Compound, Symmetry, Case, Functional, Remark, Result
LaLuAg2Cu2Zn6, Imm2, +1.6% biaxial strain in the (010) plane, SevenNet-l3i5 (machine-learned potential), without LO-TO splitting, highest-frequency Γ mode without LO–TO splitting 225 1/cm
KSnSe2S, P-1, -, LDA, doubtful: the cell and its end members may not have kept one structure, ΔH_mix relative to KSnS3 (P-1) and KSnSe3 (P-1) 10.38 meV per atom
Ru2IrCuAl2, F222, -, SCAN+rVV10, -, enthalpy of formation -0.20 eV/atom
C1 Ge1 Ti2, "R3m, No. 160", -, HSE12, -, average DOS within approximately ±0.2 eV of the Fermi level 0.298 states/eV per atom; average band velocity magnitude at E_F 6.823 10⁵ m/s